{"compound": "tetragonal ScKRb2F6", "space_group": "I4/m, #87", "method": "r²SCAN, of the electrons alone, at long wavelengths", "refractive index": 1.436, "n_max − n_min": 0.006}
{"compound": "orthorhombic PdNaKTe2", "space_group": "Cmc21, #36", "method": "r²SCAN, of the electrons alone, at long wavelengths", "refractive index": 2.763}
{"compound": "hexagonal Ga12Rb2Se13", "space_group": "P-6, #174", "method": "r²SCAN, of the electrons alone, at long wavelengths", "refractive index": 2.276, "n_max − n_min": 0.575}
{"compound": "KMgP", "space_group": "P4/nmm", "method": "r²SCAN, of the electrons alone, at long wavelengths", "refractive index": 2.311, "n_max − n_min": 0.223}
{"compound": "tetragonal TaCuK2O4", "space_group": "P4/mmm, #123", "method": "r²SCAN, of the electrons alone, at long wavelengths", "refractive index": 2.083, "n_max − n_min": 0.175}
{"compound": "t-VLaO4", "method": "r²SCAN, of the electrons alone, at long wavelengths", "refractive index": 1.978, "n_max − n_min": 0.207}
{"compound": "tetragonal K3VO8", "space_group": "I-42m, #121", "method": "r²SCAN, of the electrons alone, at long wavelengths", "refractive index": 1.674, "n_max − n_min": 0.033}
{"compound": "tetragonal LiKF2", "space_group": "I-42d, #122", "method": "r²SCAN, of the electrons alone, at long wavelengths", "refractive index": 1.393, "n_max − n_min": 0.005}